DFT results

Formula, Space group, System, Theory, Remark, Result, lab value
Al3 Ni1 Pt2, R3m, "+1% biaxial strain in the (11-20) plane, other dimensions held", BLYP, -, calculated band gap 0.00 eV, -
S1 Se5 Zr3, P3m1, +1% biaxial strain in the (0001) plane, PET-OMat-S+D3(BJ) (machine-learned potential), -, strain energy 1.915 meV atom⁻¹; average in-plane stress (σ_xx + σ_yy)/2 (tensile > 0) 1.244 GPa, -
Ag1 Mg2 Pt1, P4/mmm, -, DFT (PBEsol), -, volume per atom 16.6 Å³ per atom, -
Au1 Mg3 Pt2, P4/mmm, -, r2SCAN meta-GGA, -, DOS within ~0.2 eV of E_F 0.230 states/eV per atom, -
Ga4PAs2Sb, R3m, -, PET-OMat-S (machine-learned potential), without LO-TO splitting, highest-frequency Γ mode without LO–TO splitting 336 cm^-1, -
antiperovskite Y3TlC, -, -, DFT (PBEsol), -, volume per atom 23.0 Å³ per atom, -
Ag8 Hg1 Sr2 Zn1, P-6m2, -, DFT (PBEsol), -, softest optical mode frequency at q = 0 (negative if unstable) 43.97 cm^-1, -
V3Ru2Ir, C2/m, -, HSE06 hybrid DFT, -, calculated band gap 0.00 eV, -
Cu1 Sb1 Sn2, R-3m, -, HSE06 hybrid DFT, doubtful: it includes the strain energy of another functional's geometry, E_form 0.15 eV atom⁻¹, -
B2 Mo1, P63/mmc, -, HSE06 hybrid DFT, -, DOS within ~0.4 eV of E_F 0.209 states/eV per atom; Hill shear modulus 251.9 GPa; aggregate Young's modulus Y (VRH) 601.3 GPa; elastic stiffness constant C11 631.4 GPa; elastic stiffness constant C12 129.2 GPa; elastic stiffness constant C13 169.9 GPa, B2 Mo1 (phase not stated): Young's modulus 569 GPa
Ga7 P1 Sb6, I-4m2, -, r2SCAN meta-GGA, -, a-axis length 4.271 Å; length of lattice vector c 42.20 Å; crystallographic density D_x 5.391 g cm⁻³; mean nearest-neighbour distance 2.603 Å, -
Ba1 In2, Fd-3m, -, r2SCAN meta-GGA, -, a-axis length 9.078 Å; crystallographic density D_x 6.515 g cm⁻³; mean nearest-neighbour distance 3.394 Å, -
Ba2 O6 Sr1 Zn3, C2, -, DFT (PBEsol), -, electron effective mass m* 0.37 mₑ, -
As1 Au1 K1 Na1, Ama2, -, r²SCAN+SOC, -, harmonic mean of the directional hole effective masses 0.716 mₑ, -
Al1 B1 In2 N4, I-4, -, DFT (PBEsol), -, volume per atom 11.1 Å³ per atom, -
Co1 Hf2 V3, R-3m, -, DFT (PBEsol), -, bulk modulus B 178 GPa, -
Ti4MoPd3, P4/mmm, -, PET-MAD-S 1.6 (machine-learned potential), -, volume per atom 15.7 Å³ per atom, -
Ba1 H1 Li1 Se1, P4/nmm, -, DFT (PBEsol), -, electron effective mass m* 0.39 mₑ, -
In3NAs2, P3m1, "+2% biaxial strain in the (10-10) plane, other dimensions held", DFT-LDA, -, DOS within ~0.2 eV of E_F 0.142 states/eV per atom; strain energy 9.361 meV atom⁻¹; average in-plane stress (σ_xx + σ_yy)/2 (tensile > 0) 3.085 GPa, -
Ca3 S2 Se1, P-3m1, -, PET-MAD-S 1.6 (machine-learned potential), without LO-TO splitting, highest-frequency Γ mode without LO–TO splitting 316 cm^-1, -
Mg1 Pt1 Sc1 Zn1, P4mm, -, PET-MAD-S 1.6 (machine-learned potential), -, bulk modulus B 78 GPa, -
K2OsO2Br3Cl, Fmm2, -, r²SCAN+D3(BJ)-ATM, doubtful: the cell and its end members may not have kept one structure, mixing energy relative to K2OsO2Cl4 and K2OsO2Br4 in the I4/mmm structure 3.084 meV atom⁻¹, -
Au2 La1 Mg1 Zn2, P-3m1, -, PET-OMat-S (machine-learned potential), -, softest optical mode frequency at q = 0 (negative if unstable) 51.91 cm^-1, -
H2 I1 Na1 S1, Pmma, -, HSE06 hybrid DFT, -, calculated band gap 4.81 eV, -
Ag1 Ba2 Br5, C2/c, on the lattice of AgPb2Br5, r2SCAN meta-GGA, -, mean nearest-neighbour distance 2.939 Å; average of the 8 shortest interatomic distances from the Ba site 3.235 Å, -
Cs1 F6 Ge1 Li1, P312, -3% biaxial strain in the (0001) plane, HSE06 hybrid DFT, -, calculated band gap 8.52 eV, -
LaTi2Ge4, I4/mmm, -, HISS, -, DOS within ~0.2 eV of E_F 0.288 states/eV per atom, -
SnO, Pmn21, +1.2% shear strain between [100] and [001], r²SCAN+rVV10, without LO-TO splitting, highest-frequency Γ mode without LO–TO splitting 527 cm^-1, -
Mo6 Nb1, R-3m, -, HSE12s, -, DOS within ~0.2 eV of E_F 0.367 states/eV per atom, -
MgCdS2, R3m, -, DFT (PBEsol), -, "softest optical mode frequency at q = 0 (negative if unstable) 58.01 cm^-1; lattice thermal conductivity at 300 K, averaged over x, y and z 11.85 W/m·K; lattice thermal conductivity perpendicular to the c axis at 300 K 13.41 W/m·K; c-axis lattice thermal conductivity at 300 K 8.736 W/m·K; directionally averaged lattice thermal conductivity at 300 K without isotope scattering 12.27 W/m·K", -
Be1 Cu2 S1 Se3 Sn1, P1, -, HSE06 hybrid DFT, -, E_form -0.56 eV atom⁻¹, -
Sn4GeTe5, I4, -, WC, -, calculated lowest direct bandgap 0.605 eV, -